Computed values

| Compound | Space group | Theory | Result |
|---|---|---|---|
| C$_{14}$H$_{19}$NO | C2 | r2SCAN+rVV10 | average volume of carbon atoms by Bader partitioning 9.7 Å³; average volume of hydrogen atoms by Bader partitioning 6.4 Å³; average volume of oxygen atoms by Bader partitioning 17.2 Å³; average volume of nitrogen atoms by Bader partitioning 16.8 Å³ |
| diniobium carbide | P$\bar{3}$m1 | DFT-r2SCAN | average volume of niobium atoms by Bader partitioning 15.5 Å³; average volume of carbon atoms by Bader partitioning 11.3 Å³ |
| YTiP$_2$ | R$\bar{3}$m | DFT-r2SCAN | average volume of yttrium atoms by Bader partitioning 14.4 Å³; average volume of titanium atoms by Bader partitioning 10.2 Å³; average volume of phosphorus atoms by Bader partitioning 25.3 Å³ |
| Cs2CrNp2S6 | C2/m | r2SCAN+rVV10 | average volume of cesium atoms by Bader partitioning 36.8 Å³; average volume of chromium atoms by Bader partitioning 10.5 Å³; average volume of neptunium atoms by Bader partitioning 19.9 Å³; average volume of sulfur atoms by Bader partitioning 30.5 Å³ |